DFT results

Q: What does PBE0-D3(BJ)/SMD//B3LYP-D4 give for the aqueous cleavage of the B-N bond of B(NH2)(OH)-NHB(NH2)2 (a cluster model of boron nitride) by F⁻ (3 further explicit waters, etchant at 1 mol/L, associative path) (remark: this method missed its lab check)?
A: The Gibbs energy barrier at 25 °C (largest rise from the reactants or any minimum reached first) is 93.8 kJ/mol and the log10 of the Eyring rate per bond in s⁻¹ (25 °C, 1 mol/L of etchant) is -3.6.

Task: estimate the ωB97M-V/SMD//B3LYP-D4 result for the aqueous cleavage of the Si-N bond of Si(NH2)2(OH)-N(SiH3)2 (a cluster model of silicon nitride) by OH⁻ (3 further explicit waters, etchant at 1 mol/L, associative path) (remark: this method missed its lab check; ωB97M-V's Si-N barriers are far below those from measured etch rates).
Answer: Gibbs energy barrier at 25 °C (largest rise from the reactants or any minimum reached first) 58.7 kJ/mol, log10 of the Eyring rate per bond in s⁻¹ (25 °C, 1 mol/L of etchant) 2.5 and log10 of the second-order Eyring rate constant per bond in L mol⁻¹ s⁻¹ (25 °C, dilute limit) 3.9

Q: What does ωB97M-V/C-PCM//B3LYP-D4 give for acid hydrolysis of the Si–O bond in Si(OH)₃-OAl(OH)₂(H₂O) (aluminum silicate cluster model) with H₃O⁺ in aqueous solution (explicit solvation by 3 further H2O, 1 mol dm⁻³ etchant, associative mechanism as an alternative to the lowest route found) (remark: this method missed its lab check; the metal has fewer neighbors than in many solids, so may react far more easily than its film; the metal may hold too few waters; forms with a further bridge, which can be much lower, were left out)?
A: The Gibbs energy barrier at 25 °C (largest rise from the reactants or any minimum reached first) is 83.9 kJ/mol.

Q: What does ωB97M-V/SMD//B3LYP-D4 give for the aqueous cleavage of the Ge-O bond of GeCl3-OGeH3 (a cluster model of GeO2) by HCl (3 further explicit waters, etchant at 1 mol/L, its parts already together, associative path) (remark: this method missed its lab check)?
A: The Gibbs energy barrier at 25 °C (largest rise from the reactants or any minimum reached first) is 52.2 kJ/mol and the log10 of the Eyring rate per bond in s⁻¹ (25 °C, 1 mol/L of preassociated etchant) is 3.7.

Task: estimate the PBE0-D3(BJ)/SMD//B3LYP-D4 result for aqueous-phase Ge-O bond scission by HF in the SiGe oxide model cluster GeF₃-OSiH₃ (explicit solvation by 3 further H2O, 1 mol dm⁻³ etchant, associative mechanism as an alternative to the lowest route found) (remark: this method missed its lab check; rough, as a constrained structure stands in for a saddle).
Answer: Gibbs energy barrier at 25 °C (largest rise from the reactants or any minimum reached first) 37.8 kJ/mol

Task: estimate the ωB97M-V/C-PCM//B3LYP-D4 result for aqueous-phase HF attack cleaving the Ge–N linkage of the Ge(OH)₃-NH₂ cluster representing an oxidized germanium nitride surface (with 3 extra explicit water molecules and 1 M etchant, via an associative route) (remark: this method missed its lab check; a structure keeps a stray imaginary mode).
Answer: Gibbs energy barrier at 25 °C (largest rise from the reactants or any minimum reached first) 37.1 kJ/mol and log10 of the Eyring rate per bond in s⁻¹ (25 °C, 1 mol/L of etchant) 6.3

Task: estimate the ωB97M-V/C-PCM//B3LYP-D4 result for the aqueous cleavage of the Si-O bond of Si(CH2Cl)(OH)2-OSiH3 (a cluster model of a low-k film or a silane's monolayer) by HF (with 3 extra explicit water molecules and 1 M etchant, via an associative route) (remark: this method missed its lab check).
Answer: Gibbs energy barrier at 25 °C (largest rise from the reactants or any minimum reached first) 66.6 kJ/mol and log10 of the Eyring rate per bond in s⁻¹ (25 °C, 1 mol/L of etchant) 1.1

Task: estimate the ωB97M-V/SMD//B3LYP-D4 result for the aqueous cleavage of the Si-N bond of SiF3-NH2 (a cluster model of silicon nitride) by H3PO4 (3 further explicit waters, etchant at 1 mol/L, an alternative to the lowest path found, associative path) (remark: this method missed its lab check; rough, as a constrained structure stands in for a saddle; ωB97M-V's Si-N barriers are far below those from measured etch rates).
Answer: Gibbs energy barrier at 25 °C (largest rise from the reactants or any minimum reached first) 81.8 kJ/mol

Task: estimate the r2SCAN-D4/SMD//B3LYP-D4 result for the aqueous cleavage of the Hf-O bond of Hf(OH)3-OZr(OH)3 (a cluster model of doped or mixed HfO2) by HF2⁻ (alternative path (not the lowest found) with the incoming ligand adding to the metal first, 3 extra explicit waters, 1 M etchant) (remark: this method missed its lab check; the metal has fewer neighbors than in many solids, so may react far more easily than its film; the metal may hold too few waters; ωB97M-V's barriers on metals are below measured ones; forms with a further bridge, which can be much lower, were left out).
Answer: Gibbs energy barrier at 25 °C (largest rise from the reactants or any minimum reached first) 60.9 kJ/mol

Task: estimate the DLPNO-CCSD(T)/CBS//B3LYP-D4 plus ωB97M-V/SMD solvation result for the aqueous cleavage of the Si-H bond of Si(OH)3-H by HF (3 further explicit waters, etchant at 1 mol/L, an alternative to the lowest path found, associative path) (remark: this method missed its lab check).
Answer: Gibbs energy barrier at 25 °C (largest rise from the reactants or any minimum reached first) 82.7 kJ/mol

Q: What does LC-ωPBE-D3(BJ)/SMD//B3LYP-D4 give for H₃PO₄-induced splitting of YCl₂(H₂O)-OY(OH)₂(H₂O) (Y₂O₃ model cluster) at its Y–O bond under aqueous conditions (3 added explicit waters, c(etchant) = 1 mol/L, via initial addition of the new group to the metal) (remark: this method missed its lab check; the metal has fewer neighbors than in many solids, so may react far more easily than its film; the metal may hold too few waters; ωB97M-V's barriers on metals are below measured ones; forms with a further bridge, which can be much lower, were left out)?
A: The Gibbs energy barrier at 25 °C (largest rise from the reactants or any minimum reached first) is 45.7 kJ/mol and the log10 of the Eyring rate per bond in s⁻¹ (25 °C, 1 mol/L of etchant) is 4.8.

Task: estimate the PBE0-D3(BJ)/SMD//B3LYP-D4 result for the aqueous-phase germanium–silicon bond oxidation of GeH₂(SiH₃)-SiH₃ (a model cluster for SiGe) with H₂O₂ as the oxidant and F⁻ present (nonconcerted oxidation, 3 additional explicit H₂O, 1 M preformed etchant complex) (remark: this method missed its lab check; ωB97M-V's barriers for Ge and SiGe are far above those from measured etch rates).
Answer: Gibbs energy barrier at 25 °C (largest rise from the reactants or any minimum reached first) 97.5 kJ/mol and log10 of the Eyring rate per bond in s⁻¹ (25 °C, 1 mol/L of preassociated etchant) -4.3

Task: estimate the PBE0-D3(BJ)/SMD//B3LYP-D4 result for NH₄⁺-assisted cleavage by F⁻ of the Si–O bond in a Si(OSiH₃)₃-OH cluster representing SiO₂ in water (3 additional explicit water molecules, 1 M preassociated etchant, alternative associative pathway, not the lowest path found) (remark: this method missed its lab check).
Answer: Gibbs energy barrier at 25 °C (largest rise from the reactants or any minimum reached first) 78.8 kJ/mol

Task: estimate the ωB97M-V/SMD//B3LYP-D4 result for the aqueous oxidation of the Ge-H bond of Ge(SiH3)2(OH)-H (a cluster model of SiGe) by H2O2 (3 further explicit waters, etchant at 1 mol/L, one-step oxidation) (remark: this method missed its lab check; B3LYP-D4 and ωB97M-V disagree, so the saddle may be misplaced; probably too high, as this functional overestimates saddles with a long O-O bond; ωB97M-V's barriers for Ge and SiGe are far above those from measured etch rates).
Answer: Gibbs energy barrier at 25 °C (largest rise from the reactants or any minimum reached first) 154.0 kJ/mol, log10 of the Eyring rate per bond in s⁻¹ (25 °C, 1 mol/L of etchant) -14.2 and log10 of the second-order Eyring rate constant per bond in L mol⁻¹ s⁻¹ (25 °C, dilute limit) -14.2

Task: estimate the DLPNO-CCSD(T)/CBS//B3LYP-D4 plus ωB97M-V/SMD solvation result for cleavage of the Si–O bond in Si(CH₃)(OH)₂-OH, a molecular model of low-k organosilicate glass, by aqueous HF + H₃O⁺ (associative reaction path, 1 M etchant as a preformed complex, 3 added explicit waters) (remark: this method missed its lab check).
Answer: Gibbs energy barrier at 25 °C (largest rise from the reactants or any minimum reached first) 73.6 kJ/mol and log10 of the Eyring rate per bond in s⁻¹ (25 °C, 1 mol/L of preassociated etchant) -0.1

Task: estimate the PBE0-D3(BJ)/SMD//B3LYP-D4 result for acid hydrolysis of the Si–N bond in the silicon nitride cluster model Si(NHSiH₃)F₂-NHSiH₃ by H₃O⁺ in aqueous solution (with 3 extra explicit water molecules and 1 M etchant, via an associative route) (remark: this method missed its lab check; ωB97M-V's Si-N barriers are far below those from measured etch rates).
Answer: Gibbs energy barrier at 25 °C (largest rise from the reactants or any minimum reached first) 58.6 kJ/mol and log10 of the Eyring rate per bond in s⁻¹ (25 °C, 1 mol/L of etchant) 2.5